An N atom (bonded to 3 H, and to Zr of the surface; donating an H bond to O) of intact adsorbed NH3 on hydroxyl-covered monoclinic ZrO$_{2}$($\bar{1}$11) with a bridging OH density of 4.5 × 10¹⁴ cm⁻² (θ = 0.75 nm⁻²) was studied in r2SCAN+rVV10 (remark: a bond of the surface opens), where its d$_{min}$(N–H) equals 1.01 angstrom, its longest N-H bond distance equals 1.03 angstrom, its adsorbate–substrate bond distance d(N–Zr) equals 2.40 angstrom, its r(H···O) as hydrogen-bond donor equals 1.98 angstrom and its height z (z = 0 at the top heavy atom of the adsorbate-free surface) equals 0.7 angstrom.